| crystal | symmetry | method | principal component of the electric field gradient at the rhodium site [×10²¹ V/m²] | EFG asymmetry (Rh) | principal component of the electric field gradient at the germanium site [×10²¹ V/m²] | EFG asymmetry (Ge) | magnitude of the Ge quadrupole coupling constant [MHz] | highest NQR transition frequency for Ge [MHz] |
|---|---|---|---|---|---|---|---|---|
| Rh₄Zn₃Ge | I4/mmm, #139 | DFT-r2SCAN | 2.53 | 0.90 | 0.37 | 0.00 | 1.77 | 0.295 |